First-principles data

1. non-crystalline In–Ga–Zn oxide with [In]:[Ga]:[Zn] = 2:2:1, O atom (bonded to 1 In and 2 Ga; 2.66 Å from the defect) at interstitial H (charge +1; as a hydroxyl; nearest metals Ga at 2.3 Å, Zn at 2.6 Å, Ga at 2.9 Å, In at 3.1 Å and Ga at 3.2 Å): HSE06 on r2SCAN geometries (remark: such values missed their lab check; a learned potential made the glass; includes a lasting rearrangement of the glass) quadrupole coupling C_Q of ¹⁷O 4.91 MHz
2. reaction Ru(CH2CHCHCH2)(PhEt)* → Ru(cyclo[C(CHCH3)CHCHCHCHCH])(CH2CHCHCH2)* + H* on Ru(0001) precovered with 10.1 H per nm², 1.59 nm² cell, PhEt: ethylbenzene: rev-vdW-DF2 (remark: the search may have missed a lower arrangement of the layer) C-H distance in the transition state (breaking bond) 1.49 Å, magnitude of the transition state's imaginary frequency (rigid slab) 927 cm-1, net Bader charge on the adsorbate in the transition state -0.37 e, zero-point correction to the forward barrier -0.15 eV
3. the gas-phase ion-pair formation e⁻ + AlMe(AsH3) → Al(AsH3)⁺ + CH3⁻ + e⁻: B2GP-PLYP-D3(BJ)//ωB97X-D3(BJ) (remark: not checked against measurements) thermochemical threshold energy at 0 K 8.22 eV
4. orthorhombic antipolar HfO$_2$ (space group No. 61, Pbca) containing yttrium on 12.5% of its cation sites and charge-balancing oxygen vacancies on 3.12% of its O sites, 0 GPa, Hf$_{28}$Y$_4$O$_{62}$ quasirandom supercell, single configuration: DFT-PBEsol (remark: not checked against measurements) calculated band gap (counting any defect levels) 3.9 eV
5. N2 O1 Si2 [Cmc2$_1$, #36], $\mathrm{Sn_{Si}}$ defect, net magnetization 0 μB (q = 0), 1 μB (q = -1): DFT-r2SCAN (remark: one charge is never the lowest (negative U); such energies were too low in their lab check) vertical photoionization energy (electron release from charge -1) 3.02 eV, vertical emission energy if radiative (hole capture at charge -1) 2.61 eV
6. amorphous InGaZnO$_4$ cooled from the melt at 270 K/ps, O atom (bonded to 1 In, 2 Ga and 1 Zn; to 1 In and 2 Ga without the defect; 2.51 Å from the defect) at interstitial H (charge -1; as H on metal; nearest metals Ga at 1.6 Å, Ga at 2.2 Å, In at 2.2 Å, Ga at 2.8 Å and Zn at 3.0 Å): HSE06 on r2SCAN geometries (remark: such values missed their lab check; a learned potential made the glass; usually not the lowest form at this charge) quadrupole coupling C_Q of ¹⁷O -2.43 MHz
7. the first transition state in the aqueous cleavage of the Si-N bond of Si(OH)3-NHSiH3 (a cluster model of silicon nitride) by H2PO4⁻, 3 further explicit waters, etchant at 1 mol/L, associative path; at this point: Si-O forms and H transfer: B3LYP-D4/C-PCM Si-N distance (bond to the leaving group) 1.892 Å, magnitude of the imaginary frequency 150 cm-1, Si-O distance (forming bond) 2.296 Å, angle between the forming bond and the bond to the leaving group 170 degrees
8. non-crystalline In–Ga–Zn oxide with [In]:[Ga]:[Zn] = 3:1:2, O atom (bonded to 2 Ga and 2 Zn; 3.18 Å from the defect) at an O vacancy (charge +2; the missing O was bonded to 2 In and 1 Ga; nearest metals Ga at 2.4 Å, In at 2.6 Å, Ga at 3.2 Å, In at 3.3 Å and Zn at 3.4 Å): LAK on r2SCAN geometries (remark: such values missed their lab check; a learned potential made the glass) quadrupole coupling C_Q of ¹⁷O -2.73 MHz
9. non-crystalline In–Ga–Zn oxide with [In]:[Ga]:[Zn] = 5:1:6, Zn atom (bonded to 5 O; to 4 O without the defect; 3.39 Å from the defect) at interstitial H (charge +1; as a hydroxyl; nearest metals Zn at 2.5 Å, In at 2.6 Å, In at 2.7 Å, In at 3.1 Å and Ga at 3.2 Å): HSE06 on r2SCAN geometries (remark: such values missed their lab check; a learned potential made the glass) quadrupole coupling C_Q of ⁶⁷Zn 13.7 MHz
10. indium zinc oxide (amorphous, 1 In per 2 Zn), In atom (bonded to 6 O at 2.07 to 2.60 Å), defect-free, melt-quenched sample 1: r2SCAN with semicore states (remark: such values missed their lab check, which had only other elements; a learned potential made the glass) quadrupole coupling C_Q of ¹¹⁵In 396 MHz
11. the transition state in the aqueous cleavage of the Zr-O bond of Zr(OH)3-OZr(OH)3 (a cluster model of ZrO2) by water, 3 further explicit waters, in pure water, hydrolysis; at this point: Zr-O breaks: B3LYP-D4/C-PCM Zr-O distance (bond to the leaving group) 3.136 Å, magnitude of the imaginary frequency 86 cm-1
12. 4H-SiC [P6$_3$mc, #186], $\mathrm{V_{C}}$-$\mathrm{V_{C}}$ pair, both on k sites of C, spin moment 0 μB in charge state 0 and 1 μB in charge state -1: HSE06 + one-dimensional multiphonon theory (remark: from an extrapolated curve; such values missed their lab check badly, and real capture can be far faster) direct multiphonon capture cross-section at 300 K (electron capture at charge 0) 7.7e-16 cm², direct multiphonon capture cross-section at 150 K (electron capture at charge 0) 8e-16 cm², direct multiphonon capture cross-section at 450 K (electron capture at charge 0) 8.5e-16 cm², direct multiphonon capture coefficient at 300 K (electron capture at charge 0) 1.5e-08 cm³/s, activation energy of the capture cross-section near 300 K (electron capture at charge 0) 0.00 eV
13. gas-phase dissociative electron attachment e⁻ + MnMe(CO)4 → Mn(CO)4 + CH3⁻: B2GP-PLYP-D3(BJ)//ωB97X-D3(BJ) (remark: not checked against measurements; a ground state's spin is unsure; spin-contaminated) thermochemical threshold energy at 0 K 2.59 eV
14. ligand-exchange equilibrium [WO$_2$(C$_2$H$_4$O$_2$)(OH)$_2$(H$_2$O)] + C$_2$H$_4$O$_2$ ⇌ [WO$_2$(C$_2$H$_4$O$_2$)$_2$(OH)$_2$] + H$_2$O in water, ligand, in any protonation state: acetate: PBE0-D3(BJ)/SMD//B3LYP-D4 with 12 explicit outer waters (remark: not checked against measurements, and ωB97M-V/SMD's mean absolute error on binding constants is 1.8 log units) log10 of the equilibrium constant at 25 °C -2.1
15. gaseous ZrMeCl⁻, anion of: chloro(methyl)zirconium: ωB97M-V//ωB97X-D3(BJ) ground-state spin multiplicity 2
16. neutral loss of OH on electron ionization of gaseous WF(OH) (products: WF⁺ + OH + 2 e⁻): B2GP-PLYP-D3(BJ)//ωB97X-D3(BJ) (remark: not checked against measurements; a ground state's spin is unsure) thermochemical threshold energy at 0 K 13.52 eV